Computed values

| Compound | Symmetry | Case | Functional | Surface energy per unit area [J/m²] |
|---|---|---|---|---|
| ZrTi5 | P-62m | (10-10) surface, 17.7 Å film | GGA-PBEsol | 2.16 |